Calculated properties

Within r2SCAN, trigonal SrInGa [P3m1, No. 156] (remark: doubtful: it relaxed to a cell whose proportions differ from the given one's by over 8%) is found to have a calculated Eg of 0.00 eV.
Within PET-OMat-S (machine-learned potential), CrCu5 [Cmmm] is found to have an isotropic shear modulus μ (Hill approximation) of 49.18 GPa, a VRH-averaged elastic modulus E of 130.7 GPa, a highest phonon frequency at q = 0 for the cell used in the calculation of 255.9 1/cm, a Poisson's ratio (Voigt–Reuss–Hill average) of 0.329, a longitudinal sound speed in the polycrystalline material of 4.816 km/s and a speed of sound (shear waves, polycrystal) of 2.430 km/s.
Within LDA, monoclinic Rb₄HClBr₂ [P2/m, No. 10] (remark: without LO-TO splitting) is found to have a top zone-centre optical mode of 398 1/cm.
monoclinic ordered InAs₀.₅Sb₀.₅ [Cm, No. 8] was studied in r2SCAN, where its mean interatomic distance between arsenic and its 4 nearest neighbouring atoms equals 2.670 angstrom.
orthorhombic InAl₃P₃Sb [Amm2, No. 38] was studied in GFN1-xTB (tight binding), where its cell volume per atom equals 23.1 Å³ per atom.
Within rev-vdW-DF2, Zr3PtS4Se2Te2 [P1] is found to have a formation energy from the elements of -1.15 eV/atom.
hexagonal Ti₂Ga [P6₃/mmc, No. 194] was studied in HSE06, where its electronic density of states near the Fermi level (within about 0.2 eV) equals 0.575 states/eV per atom.
Within LDA, GaAl3BP5 [R3m] (+2% biaxial strain in the (0001) plane) is found to have a calculated Eg of 0.80 eV.
Within PBEsol, tetragonal Y₄RuAg₃ [P4/mmm, No. 123] is found to have a formation energy from the elements of -0.34 eV/atom.
Within PET-OMAD-S (machine-learned potential), rhombohedral InGeTe₂ [R3̄m, No. 166] ((0001) plane strained biaxially by -1.5%) is found to have a lowest zone-centre optic mode frequency (negative when imaginary) of 78.90 1/cm.
Within HSE06+D3, triclinic Al₂SeSBr₂ [P1̄, No. 2] is found to have a lowest zone-centre optic mode frequency (negative when imaginary) of 37.83 1/cm.
Within PBEsol, cubic HfNiZn₂ [F4̄3m, No. 216] (keeping the HfPdZn₂ lattice) (remark: doubtful: differences from other cells or methods may come from unequal k-meshes, smearings or other settings) is found to have a lowest zone-centre optic mode frequency (negative when imaginary) of 107.8 1/cm.
monoclinic SrGeNb₂O₈ [C2/m, No. 12] ((001) plane strained biaxially by -2%) was studied in HSE06, where its cell volume per atom equals 14.9 Å³ per atom.
Within PBEsol+DMFT, monoclinic Cu₂NiSiO₄ [P2/m, No. 10] (ε_[001] = +1.6%, uniaxial) is found to have a maximum dynamically screened moment of a d shell in the paramagnetic state of 1.869 μB and an instantaneous d-shell moment (maximum over sites) of 1.906 μB.
VW2MoSi8 [P4/mmm] was studied in LAK, where its electronic density of states near the Fermi level (within about 0.4 eV) equals 0.212 states/eV per atom.
orthorhombic Zr₂AuP [Amm2, No. 38] was studied in PET-OMat-S (machine-learned potential), where its isotropic shear modulus μ (Hill approximation) equals 52.09 GPa, its VRH-averaged elastic modulus E equals 138.9 GPa, its Poisson's ratio (Voigt–Reuss–Hill average) equals 0.334, its longitudinal sound speed in the polycrystalline material equals 4.821 km/s, its speed of sound (shear waves, polycrystal) equals 2.408 km/s and its θD from the mean sound velocity equals 301.6 K.
Within LDA, monoclinic Li₂Al₂SSe₃ [C2, No. 5] is found to have a cell volume per atom of 21.4 Å³ per atom.
trigonal HfVInN [P3̄m1, No. 164] was studied in PBEsol, where its stiffness matrix element C33 equals 259.4 GPa, its stiffness matrix element C44 equals 94.39 GPa, its Poisson's ratio (Voigt–Reuss–Hill average) equals 0.270, its longitudinal sound speed in the polycrystalline material equals 5.155 km/s, its speed of sound (shear waves, polycrystal) equals 2.894 km/s and its θD from the mean sound velocity equals 391.2 K.
orthorhombic MnPd₂PtO₆ [Cmmm, No. 65] was studied in r2SCAN, where its lowest zone-centre optic mode frequency (negative when imaginary) equals 121.5 1/cm.
CdSbBr [P21/m] was studied in PET-OMAD-S+D3(BJ) (machine-learned potential) (remark: doubtful: this method may have relaxed the cell to another structure than the given one), where its lowest zone-centre optic mode frequency (negative when imaginary) equals 32.71 1/cm.
WMoSiGe3 [Cm] (-1% uniaxial strain along [100]) was studied in MACE-MPA-0 (machine-learned potential), where its cell volume per atom equals 14.9 Å³ per atom.
orthorhombic CrNb₂CN₂ [Immm, No. 71] ((010) plane strained biaxially by +1.5%) was studied in PBEsol, where its electronic density of states near the Fermi level (within about 0.4 eV) equals 0.475 states/eV per atom, its highest phonon frequency at q = 0 for the cell used in the calculation equals 699.6 1/cm, its largest on-site spin moment equals 2.034 μB and its average in-plane normal stress (+ tensile, − compressive) equals 8.056 GPa.
tetragonal CdZnGe₂Sb₄ [I4̄, No. 82] was studied in LDA, where its lowest zone-centre optic mode frequency (negative when imaginary) equals 42.77 1/cm.
Within GFN1-xTB (tight binding), Al4P3As [P-4m2] (+0.8% uniaxial strain along [100]) is found to have a strain energy of 0.408 meV atom⁻¹ and a uniaxial stress σ (positive in tension) of 0.748 GPa.
Within DSH, monoclinic Bi₂Te₂O₇ [C2/m, No. 12] (ε_[100] = -2%, uniaxial) is found to have a calculated Eg of 4.31 eV.
Within PET-MAD-S 1.6 (machine-learned potential), rhombohedral In₃Al₅P₆Sb₂ [R3m, No. 160] is found to have an isotropic shear modulus μ (Hill approximation) of 33.76 GPa, a VRH-averaged elastic modulus E of 86.64 GPa, a stiffness matrix element C11 of 113.8 GPa, a stiffness matrix element C12 of 43.60 GPa, a stiffness matrix element C13 of 37.44 GPa and a stiffness matrix element C33 of 135.2 GPa.
Within PBEsol, trigonal HfZrTiSe₆ [P3m1, No. 156] is found to have a calculated Eg of 0.00 eV.
Within HSE06, HfAuZn2 [F-43m] is found to have a formation energy from the elements of -0.30 eV/atom.
Within PBEsol, tetragonal Ba₂Sb [I4/mmm, No. 139] (ε_[110] = -1.5%, uniaxial) (remark: without LO-TO splitting) is found to have a top zone-centre optical mode of 107 1/cm.
Hg4MgS4Se [R3m] was studied in mBEEF (remark: doubtful: the gap is so narrow that the bands may be inverted), where its me* equals 0.04 m_0.
tetragonal ScNi₂Si₂ [I4/mmm, No. 139] was studied in LDA (remark: doubtful: it includes the strain energy of another functional's geometry), where its formation energy from the elements equals -0.87 eV/atom.
Within MACE-MPA-0 (machine-learned potential), monoclinic Sn₃SiGe₃C₃ [Cm, No. 8] is found to have a bulk modulus B of 79 GPa.